Calculated properties

Within DFT-r2SCAN, Li3AgAu2At6 (P31m) is found to have a directionally averaged hole effective mass (harmonic mean) of 0.255 mₑ and a mixing energy relative to LiAgAt2 and LiAuAt2 in the P3m1 structure of 2.471 meV per atom.
Pb5S2Se2Te (R3m) was studied in DFT-PBEsol, where its volume per atom equals 28.2 A^3/atom.